Simulation summary

Formula, Case, Functional, Remark, Molecular adsorption energy (negative if bound) [eV]
clean Cu(111) surface, "tricarbonyl(trimethylenemethane)ruthenium adsorbed on a full inhibitor layer of pyridine (bound by pyridine → C5H4N* + ½ H2; 4.7 per nm²), A = 1.48 nm² per cell", r2SCAN+rVV10, not checked against measurements, -0.50
a-SiO2 (4.1 OH/nm²), "(1-ethyl-1,4-cyclohexadiene)(ethylbenzene)ruthenium adsorbed on a full inhibitor layer of bis(dimethylamino)dimethylsilane (bound by SiMe2(NMe2)2 + H* → SiC4H12N* + C2H7N; 2.1 per nm²), A = 1.45 nm² per cell", r2SCAN+rVV10, not checked against measurements; one patch of a glass that a learned potential made; the slab has a lower form, -0.86
"disordered RuO2 layer on Ru(0001), with 3.8 OH per nm² (a model of ruthenium's native oxide)", "tricarbonyl(trimethylenemethane)ruthenium adsorbed on a full inhibitor layer of bis(dimethylamino)dimethylsilane (bound by SiMe2(NMe2)2 + H* → SiC4H12N* + C2H7N; 1.9 per nm²), A = 1.57 nm² per cell", optB88-vdW//r2SCAN+rVV10, not checked against measurements; its electronic state is in doubt; one patch of a glass that a learned potential made, -0.74
a-Al2O3 (7.2 OH/nm²), "tetrakis(dimethylamido)molybdenum adsorbed on a full inhibitor layer of bis(dimethylamino)dimethylsilane (bound by SiMe2(NMe2)2 + H* → SiC4H12N* + C2H7N; 1.8 per nm²), A = 1.11 nm² per cell", rev-vdW-DF2//r2SCAN+rVV10, not checked against measurements; one patch of a glass that a learned potential made; the slab has a lower form, -0.56
clean Mo(110) surface, "MoCl5 adsorbed on a full inhibitor layer of butanethiol (bound by BuSH → C4H9S* + ½ H2; 5.9 per nm²), less one molecule per cell,, A = 1.54 nm² per cell", r2SCAN+rVV10, "not checked against measurements; it binds more strongly between the inhibitors; the adsorbed precursor is ionized, so this holds only at about one per cell", -2.23
hydroxylated m-ZrO2(-111) surface (4.5 bridging OH/nm²), "MoCl5 adsorbed on a full inhibitor layer of acetylacetone (enol) (bound by Hacac + OH* → C5H7O2* + H2O; 3.0 per nm²), less one molecule per cell,, A = 1.33 nm² per cell", r2SCAN+rVV10, not checked against measurements; the reference layer relaxed to a lower form, -0.78
a-Si3N4 with an areal density of 4.3 per nm² for NH2 and 4.3 per nm² for NH, "HfCl4 adsorbed on a full inhibitor layer of 2,2,6,6-tetramethyl-3,5-heptanedione (enol) (bound by Hthd + NH2* → C11H19O2* + NH3; 1.7 per nm²), A = 1.16 nm² per cell", r2SCAN+rVV10, not checked against measurements; one patch of a glass that a learned potential made; the slab has a lower form, -0.42
bare TiN(100) slab, "bis(tert-butylimido)bis(dimethylamido)molybdenum adsorbed on a full inhibitor layer of butanal (bound by butanal → C4H7O* + ½ H2; 5.6 per nm²), less one molecule per cell,, A = 1.78 nm² per cell", optB88-vdW//r2SCAN+rVV10, not checked against measurements, -1.08
a-HfO2 (6.7 OH/nm²), "bis(cyclopentadienyl)dimethylhafnium adsorbed on a full inhibitor layer of bis(dimethylamino)dimethylsilane (bound by SiMe2(NMe2)2 + H* → SiC4H12N* + C2H7N; 1.7 per nm²), less one molecule per cell,, A = 1.19 nm² per cell", ωB97M-V//r2SCAN+rVV10, not checked against measurements; one patch of a glass that a learned potential made, -1.30
bare W(110), "tetrakis(dimethylamido)hafnium adsorbed on a full inhibitor layer of trichloro(propyl)silane (bound by Si(nPr)Cl3 → SiC3H7* + 3 Cl*; 1.3 per nm²), less one molecule per cell,, 1.48 nm² cell", r2SCAN+rVV10, "not checked against measurements; the inhibitors move aside, over an unknown barrier", -3.85
bare Ru(0001), "bis(ethylcyclopentadienyl)ruthenium adsorbed on a full inhibitor layer of methanethiol (bound by MeSH → CH3S* + ½ H2; 6.3 per nm²), 1.57 nm² cell", r2SCAN+rVV10, not checked against measurements, -0.68
clean TiSi2(001) with the C54 structure, "tricarbonyl(trimethylenemethane)ruthenium adsorbed on a full inhibitor layer of pyridine (bound by pyridine → C5H4N* + H*; 3.8 per nm²), less one molecule per cell,, A = 1.57 nm² per cell", rev-vdW-DF2//r2SCAN+rVV10, not checked against measurements; the slab has a lower form, -0.57